DFT results

La3Y2LuSb3P3 in Cm
functional: DFT-PBEsol
remark: without LO-TO splitting
highest optical phonon frequency at Γ: 250 1/cm